Computed values

We ran PBE+D3(BJ) on the point defect Bi(Se) (site 2 of 2) in epsilon-indium monoselenide (site fraction 1/16) (remark: doubtful) and found that its net spin moment of the cell is 0.307 μB and its largest spin moment on one atom is 0.019 μB.
When a (11-20)-oriented surface of AuPd [R-3m, #166] (5.7 Å thick film) is calculated with GGA-PBE, the mean distance to the nearest neighbour is 2.772 Å, the distance between the film's outermost nuclei is 4.189 Å and the shortest distance between two atoms is 2.755 Å.
We ran r²SCAN on a (001)-oriented surface of MoGeSi [Cmcm, #63] (11.6 Å thick film) and found that its density of states within about 0.2 eV of the Fermi level is 0.488 states/eV per atom.
We ran GGA-PBE on the (110) surface of RuNiGaAl [P4mm] (6.3 Å film) and found that its work function is 4.7 eV.
We ran GGA-PBEsol on a (11-20)-oriented surface of Nb2CN [P3m1, #156] (8.1 Å thick film) and found that its density of states within about 0.2 eV of the Fermi level is 0.514 states/eV per atom.
When the point defect Va(Ge)^{×} (site 2 of 2) in SiGe2N4 [P2_1/m, #11] (28-atom simulation cell) is calculated with GGA-PBEsol, the net spin moment of the cell is 4 μB.
We ran r²SCAN on a two-dimensional crystal of indium monotelluride and found that its ionization energy is 5.7 eV.
When Ba2OI2 [Ibam, #72] is calculated with HSEsol, the theoretical widest gap near the Fermi level is 3.817 eV and the theoretical gap between filled and empty levels is 3.817 eV.
When PbSn3Cs4Br12 [Im-3m, #229] is calculated with GGA-PBEsol, the volume is 39 Å³/atom.
We ran LDA on the point defect Va(S)^{×} in polydymite (trinickel tetrasulfide) (S-rich limit, 28-atom supercell) (remark: doubtful: it includes the strain energy of another functional's geometry) and found that its formation energy is 2.0 eV.
When a (0001)-oriented surface of covellite copper monosulfide (13.7 Å thick film) is calculated with PET-OMat-S (machine-learned potential), the surface energy is 0.6 J/m2.
We ran PET-OMat-S (machine-learned potential) on YScN2 [P4/mmm] and found that its elastic constant C44 is 135.5 GPa, its Poisson's ratio (Hill average) is 0.195, its longitudinal speed of sound in a polycrystal is 8.228 km/s, its transverse speed of sound in a polycrystal is 5.065 km/s and its elastic Debye temperature is 703.4 K.
We ran GGA-PBE on a two-dimensional crystal of SnGe2Sb6Se6Te6 and found that its hole mass (harmonic mean over directions) is 0.572 m_e.
We ran HSE06@PBE on a (111)-oriented surface of thallium hexachlorostannate [Fm-3m, #225] (5.9 Å thick film) and found that its electron affinity is 4.3 eV.
We ran r²SCAN on Ru2TaTi [P4/mmm, #123] and found that its density of states within about 0.4 eV of the Fermi level is 0.934 states/eV per atom.
When Al5Ni3 [C2/m, #12] is calculated with GGA-PBE (remark: doubtful: it includes the strain energy of another functional's geometry), the formation energy is -0.3 eV/atom.
We ran LDA on CdTi2 [I4/mmm, #139] and found that its theoretical band gap is 0.0 eV.
When WGeSi [P4/nmm] is calculated with GGA-PBEsol, the lowest optical phonon at the zone centre (negative if imaginary) is 125.4 cm⁻¹.
When a (001)-oriented surface of altaite (lead telluride) (9.7 Å thick film) is calculated with SCAN (remark: doubtful: it includes the strain energy of another functional's geometry), the surface energy is 0.3 J/m2.
When a (100)-oriented surface of NiCoSi4 [C2/m, #12] (12.4 Å thick film) is calculated with GGA-PBE, the density of states within about 0.2 eV of the Fermi level is 0.268 states/eV per atom.
When FeNi3 (Pm-3m) is measured, the ordered moment is 3.1 μB (single crystal, for Fe, 300 K, atomically ordered, neutron scattering). When L12 FeNi3 [Pm-3m, #221] is calculated with LDA, the density of states within about 0.4 eV of the Fermi level is 0.899 states/eV per atom, the spin polarisation near the Fermi level is -60.18 % and the largest spin moment on one atom is 2.794 μB.
When the point defect Sc(In)^{×} in In2Sc3N5 [R-3m, #166] (30 atoms per supercell, pure elements as reference) is calculated with GGA-PBEsol, the formation energy is -4.4 eV.
When GaAlIn2O6 [Cm, #8] is calculated with GGA-PBEsol, the volume is 11 Å³/atom.
When a (100)-oriented surface of NbTaAsP [Imm2, #44] (5.1 Å thick film) is calculated with RPBE, the work function is 4.2 eV.